First-principles data

Q: What does ωB97M-V/SMD//B3LYP-D4 with no outer waters give for [Cu(C6H4N3)(H2O)4]+ in water (square pyramidal, doublet, ligand bound by 1 ring N; ligand, in any protonation state: benzotriazole)?
A: The Wiberg bond order from Cu to the ligand's ring N is 0.29, the lowest Wiberg bond order from Cu to water is 0.07 and the highest Wiberg bond order from Cu to water is 0.18.

Q: What does ωB97M-V/SMD//B3LYP-D4 with no outer waters give for the dication [Cu(C3H4N2)(H2O)4]²⁺ in water (square pyramidal, doublet, ligand bound by 1 ring N, protonated at ring N; ligand, in any protonation state: imidazole)?
A: The Wiberg bond order from Cu to the ligand's ring N is 0.29, the lowest Wiberg bond order from Cu to water is 0.07 and the highest Wiberg bond order from Cu to water is 0.17.

Task: estimate the ωB97M-V/SMD//B3LYP-D4 with no outer waters result for aqueous-phase [Cu(C3H4N2)(OH)] (linear, singlet, ligand bound by 1 ring N, protonated at ring N; ligand, in any protonation state: pyrazole).
Answer: Wiberg bond order from Cu to the ligand's ring N 0.28 and Wiberg bond order from Cu to hydroxide 0.30